With HSE, we obtain for neutral antisite titanium on the tantalum sublattice (Ti_Ta) in Ti2TaFe in P4/mmm (32-atom cell) a density of states within about 0.4 eV of the Fermi energy of 0.561 states/eV per atom.

Calculations on BaYNO in Pca2_1 with HISS yield a calculated smallest direct gap of 3.359 eV.

Calculations on Zr2VMo2Ir in Cmcm with vdW-DF-C09 yield a density of states within about 0.4 eV of the Fermi energy of 0.852 states/eV per atom.

Calculations on Ca2ZrO4 in Pbam with HSEsol yield a calculated band gap E_g of 5.4 eV.

With HSE, we obtain for a (11-20)-oriented Rh2Au3Zn4 surface in P-3m1 (8.6 Å film) (remark: doubtful: it includes the strain energy of another functional's geometry) a specific surface energy of 1.3 J/m².

Calculations on a (100)-oriented ordered Hg0.2Zn0.8Te surface in I-4m2 (6.5 Å film) with r²SCAN yield an IP of 5.2 eV.

Calculations on a (10-10)-oriented Zr3Au3Cu2 surface in P-62m (11.9 Å film) with r²SCAN yield a density of states within about 0.2 eV of the Fermi energy of 0.886 states/eV per atom.

With GGA-PBEsol, we obtain for neutral antisite yttrium on the aluminum sublattice (Y_Al) in YAlN2 in P-4m2 (32-atom cell, from the pure elements) a defect formation energy of -0.8 eV.

With PBE0, we obtain for a neutral vacant silver site (Va_Ag) in Ag2PbMnCl6 in R-3 (30-atom cell) a calculated largest E_g near the Fermi energy of 4.015 eV, a M_tot per cell of 14 μB and a maximum local spin moment of 4.558 μB.

Calculations on a selenium dopant on a bromine site (Se_Br) in Cs2MoBr6 in Fm-3m (1 in 24) with r²SCAN yield a lattice parameter a of 10.84 Å, a mean dopant–nearest-neighbour distance of 2.255 Å and a relative change in volume per atom of 0.566 %.

Calculations on ordered Mg0.25Cd0.25Zn0.5O in I-4m2 with r²SCAN yield a calculated band gap E_g of 0.9 eV.

Calculations on a (10-10)-oriented Ti3Cu4Ge2 surface in P-62m (10.6 Å film) with GGA-PBEsol yield a specific surface energy of 2.2 J/m².

Calculations on BeZnSn2As4 in I-4 with PBEsol+D3(BJ) (remark: doubtful: it includes the strain energy of another functional's geometry) yield a ΔE_f of -0.1 eV per atom.

Calculations on a (001)-oriented MnCoPt2Ni2 surface in P2/m (19.0 Å film) with BEEF-vdW yield a density of states within about 0.2 eV of the Fermi energy of 0.872 states/eV per atom, a spin polarisation near the Fermi level of -28.80 % and a maximum local spin moment of 3.540 μB.

With HSE, we obtain for CoPt5Ni4 in P4/mmm a magnetization M of 0.8 Bohr magnetons per atom.

Calculations on neutral antisite ruthenium on the silicon sublattice (Ru_Si) in RuCo3Si8 in Fmmm (24-atom cell) with BEEF-vdW yield a density of states within about 0.4 eV of the Fermi energy of 0.429 states/eV per atom.

Calculations on a platinum dopant on a gallium site (Pt_Ga) in NaCl-type GaTe (1 in 27) with GGA-PBEsol (remark: doubtful) yield a density of states within about 0.4 eV of the Fermi energy of 0.402 states/eV per atom.

Calculations on ordered Cd0.4Zn0.6Se0.4Te0.6 in Cm with Stillinger-Weber (force field) yield an average volume per atom of 28 Å^3/atom.

With GGA-PBEsol, we obtain for a (110)-oriented BeCdSe2 surface in I-42d (6.0 Å film) an IP of 6.0 eV.

Calculations on a 2D sheet of ordered ZrS1.25Se0.25Te0.5 in Pm (2 layers) with LDA yield a density of states within about 0.2 eV of the Fermi energy of 0.155 states/eV per atom.

Calculations on a (110)-oriented NpO2 surface in Fm-3m (3.8 Å film) with HSE yield a maximum local spin moment of 2.978 μB.

Calculations on a (100) surface slab of YPd2Au8 (about 7 Å thick (on the ordered crystal's own axes), with Ag for the outermost Au) with r²SCAN (remark: doubtful) yield a density of states within about 0.2 eV of the Fermi energy of 0.402 states/eV per atom.

With SG4, we obtain for BaPt2Cu2Au in Cccm a density of states within about 0.4 eV of the Fermi energy of 0.427 states/eV per atom and a mixing energy relative to BaPt2Au3 and BaPt2Cu3 in the P6/mmm structure of -11.52 meV/atom.

With r²SCAN, we obtain for the (101) surface of Mg3Au2Zn in P4/mmm (9.4 Å film) a specific surface energy of 1.1 J/m².